## MgPb4S5 (R-3m)
HSE06 results
theoretical lowest direct bandgap: 1.097 eV

## titanium monosulphide (P-6m2), at p = 8 GPa
GW (G₀W₀@PBE) results
electronic density of states near the Fermi level (within about 0.2 eV): 0.128 states/eV per atom

## IrMn (P4/mmm)
rVV10 results
theoretical energy band gap: 0.00 eV

## ZrMoSi2C4 (P3m1), P3m1 chemical order, 20% hetero-pairs
mBEEF results
remark: doubtful: it includes the strain energy of another functional's geometry
energy per atom referenced to the P3m1-ordered phase with 40% unlike pairs: -85.24 meV atom⁻¹